Task: estimate the HSE06 result for tin on the gallium site (site 1 of 4) in Ga4In2As5Sb [Pm, no. 6] (site fraction 1/8).
Answer: calculated occupied-unoccupied gap 0.000 eV

Q: What does DD-r2SCANH give for BiAlCd2O6 [R3, no. 146]?
A: The calculated occupied-unoccupied gap is 2.820 eV.

Q: What does r2SCAN give for ReSi5N8 [P1, no. 1] (widely separated impurity pair)?
A: The calculated occupied-unoccupied gap is 0.489 eV.

Task: estimate the LDA result for SnSi2Ge3 [P-4m2].
Answer: calculated occupied-unoccupied gap 0.000 eV